DFT results

formula & symmetry & case & method & remark & result \\
\hline
Cu$_{2}$ZnSnSeTe$_{3}$ & #8 & biaxially strained by +3% in the (001) plane, cell otherwise fixed & r2SCAN-L & - & density of states within about 0.2 eV of the Fermi level 0.092 states/eV per atom \\
In2AlNAs2 & P3m1 & on the lattice of In2AlNSb2 & HSE06 & - & density of states within about 0.2 eV of the Fermi level 0.086 states/eV per atom \\
ZrTaNbRu$_{3}$ & #99 & - & vdW-DF-C09 & - & density of states within about 0.2 eV of the Fermi level 0.963 states/eV per atom \\
Sr$_{3}$InO & #221 & - & LDA+U & - & density of states within about 0.2 eV of the Fermi level 1.005 states/eV per atom \\
VWCN & #156 & uniaxially strained by -0.8% along [11$\bar{2}$0] & rev-vdW-DF2 & - & density of states within about 0.2 eV of the Fermi level 0.214 states/eV per atom; mean Fermi velocity 2.708 10⁵ m/s \\
CaNi$_{2}$AgZn$_{2}$ & #164 & - & HSE03 & - & density of states within about 0.2 eV of the Fermi level 0.386 states/eV per atom; shear modulus (Hill average) 27.45 GPa; Young's modulus (Hill average) 72.53 GPa; elastic constant C11 135.0 GPa; elastic constant C12 72.57 GPa; elastic constant C13 45.92 GPa \\
ZrWS$_{3}$Se & #156 & - & r2SCAN+rVV10 & - & density of states within about 0.2 eV of the Fermi level 0.268 states/eV per atom \\
LaZnSi & P-6m2 & +1% biaxial strain in the (0001) plane & r2SCAN & - & density of states within about 0.2 eV of the Fermi level 0.655 states/eV per atom; mean Fermi velocity 3.467 10⁵ m/s; energy relative to the unstrained cell 2.627 meV/atom; mean in-plane stress, positive in tension 1.848 GPa \\
MoB & #141 & - & r2SCAN+rVV10+SOC & - & density of states within about 0.2 eV of the Fermi level 0.319 states/eV per atom \\
MgY$_{3}$C & #221 & uniaxially strained by +3% along [110] & HSE06 & - & density of states within about 0.2 eV of the Fermi level 0.900 states/eV per atom; energy relative to the unstrained cell 7.689 meV/atom; uniaxial stress, positive in tension 3.143 GPa \\
Co$_{2}$Ni$_{4}$In$_{2}$BC & #139 & - & optB86b-vdW & - & density of states within about 0.2 eV of the Fermi level 0.673 states/eV per atom; spin polarisation near the Fermi level -5.07 %; largest spin moment on one atom 0.504 μB \\
Ga2NSb & Pmc21 & - & SOGGA & - & density of states within about 0.2 eV of the Fermi level 0.231 states/eV per atom \\
L12 TiPt3 & Pm-3m & - & WC & - & density of states within about 0.2 eV of the Fermi level 0.431 states/eV per atom; mean Fermi velocity 2.549 10⁵ m/s \\
TiIrNiZn & I-4m2 & - & HSE06 & - & density of states within about 0.2 eV of the Fermi level 0.293 states/eV per atom; mean Fermi velocity 6.567 10⁵ m/s \\
MgYCuZn & #216 & using the MgScCuZn cell parameters & WC & - & density of states within about 0.2 eV of the Fermi level 0.477 states/eV per atom; mean Fermi velocity 5.269 10⁵ m/s \\
MoZnB$_{4}$ & #71 & - & BEEF-vdW & - & density of states within about 0.2 eV of the Fermi level 0.329 states/eV per atom \\
Mo$_{2}$Pd$_{5}$Ir & #38 & +3.38% shear, axes [100] and [001] & PBEsol & - & density of states within about 0.2 eV of the Fermi level 0.780 states/eV per atom; energy relative to the unstrained cell 4.138 meV/atom; shear stress 2.716 GPa \\
Pd$_{3}$Cu & #194 & - & LDA (VWN) & - & density of states within about 0.2 eV of the Fermi level 1.113 states/eV per atom \\
NbCo2Pt & Fm-3m & - & optB88-vdW & - & density of states within about 0.2 eV of the Fermi level 1.437 states/eV per atom; mean Fermi velocity 2.065 10⁵ m/s; spin polarisation near the Fermi level -50.18 %; largest spin moment on one atom 0.375 μB \\
SrCaAu$_{2}$ & #225 & - & r2SCAN+SOC & - & density of states within about 0.2 eV of the Fermi level 0.646 states/eV per atom; mean Fermi velocity 6.081 10⁵ m/s \\
Co7Al2 & P-3m1 & - & PBEsol & doubtful & density of states within about 0.2 eV of the Fermi level 1.294 states/eV per atom \\
Ru$_{3}$Cu$_{2}$Al$_{5}$ & #123 & - & mBEEF & - & density of states within about 0.2 eV of the Fermi level 0.465 states/eV per atom \\
Ti$_{6}$PtGa & #200 & - & rSCAN & - & density of states within about 0.2 eV of the Fermi level 1.152 states/eV per atom \\
NbNi2 & Cmcm & +0.8% biaxial strain in the (001) plane & HSE06 & - & density of states within about 0.2 eV of the Fermi level 0.350 states/eV per atom \\
Sc$_{2}$Ru$_{3}$Ga & #65 & using the Sc$_{2}$Ru$_{3}$Sn cell parameters & HSE06 & - & density of states within about 0.2 eV of the Fermi level 0.594 states/eV per atom \\
MgZr$_{2}$Ge & #123 & - & WC & - & density of states within about 0.2 eV of the Fermi level 0.841 states/eV per atom; mean Fermi velocity 3.721 10⁵ m/s \\
CaLa$_{2}$Au & #166 & - & r2SCAN+rVV10 & - & density of states within about 0.2 eV of the Fermi level 1.279 states/eV per atom; mean Fermi velocity 2.145 10⁵ m/s \\
V$_{5}$Ag & #65 & - & r2SCAN & - & density of states within about 0.2 eV of the Fermi level 0.884 states/eV per atom \\
NbPtAl$_{2}$ & #123 & - & r2SCAN & - & density of states within about 0.2 eV of the Fermi level 0.449 states/eV per atom; mean Fermi velocity 4.555 10⁵ m/s \\
rock-salt ZrC & - & ε$_{biax}$ = +3% in the (110) plane & MS2 & - & density of states within about 0.2 eV of the Fermi level 0.143 states/eV per atom; energy relative to the unstrained cell 34.99 meV/atom; mean in-plane stress, positive in tension 13.87 GPa \\
Sn2Ge4SiC & Fmm2 & +2.4% uniaxial strain along [001], other dimensions held & PBEsol & - & density of states within about 0.2 eV of the Fermi level 0.065 states/eV per atom; energy relative to the unstrained cell 4.599 meV/atom; uniaxial stress, positive in tension 2.772 GPa \\
In3BN2P2 & P-4m2 & - & TASK & - & density of states within about 0.2 eV of the Fermi level 0.063 states/eV per atom \\